Calculated properties

Cs2RbUSe4 [P2/m] by r²SCAN+rVV10 => hole mass (along b) 0.97 m_e, hole mass (at 15° from c) 0.99 m_e, hole mass (at 15° from the normal to the bc plane) 1.7 m_e
LiHf2VF11 [C2/m] by r²SCAN+U => hole mass (along b) 39 m_e
skutterudite Co2Ge3S3 [R-3] by r2SCAN meta-GGA => hole mass (in the ab plane) 0.31 m_e, hole mass (along c) 0.28 m_e
KEuP3O9 [P-6c2] by r2SCAN meta-GGA => hole mass (along c) 40 m_e
Mg2CdZn2Te5 [I-4m2] by r²SCAN+rVV10 => hole mass (in the ab plane) 0.58 m_e, hole mass (along c) 1.7 m_e
PmAlH6 [R-3m] by r2SCAN meta-GGA => hole mass (in the ab plane) 0.85 m_e, hole mass (along c) 0.96 m_e
Ba6Co25S27 [P-1] by r2SCAN meta-GGA => hole mass (at 19° from [01−1]) 1.8 m_e, hole mass (at 18° from [1−10]) 3.5 m_e, hole mass (at 16° from [111]) 5.9 m_e
BiI2F [Immm] by r²SCAN+rVV10 => hole mass (along a) 0.62 m_e, hole mass (along b) 1.7 m_e, hole mass (along c) 2.7 m_e
HgThCl6 [R-3] by r²SCAN+rVV10 => hole mass (in the ab plane) 5.0 m_e, hole mass (along c) 4.2 m_e
Sn3S4 [C2/m] by r²SCAN+rVV10 => hole mass (along c) 0.15 m_e, hole mass (along b) 0.72 m_e, hole mass (normal to the bc plane) 1.5 m_e
YMnInTe3 [Cmcm] by r²SCAN+rVV10 => hole mass (along a) 0.39 m_e, hole mass (along b) 0.72 m_e, hole mass (along c) 1.1 m_e
Ge4Se3S [Pmn21] by r2SCAN meta-GGA => hole mass (along a) 0.22 m_e, hole mass (along b) 0.38 m_e, hole mass (along c) 2.6 m_e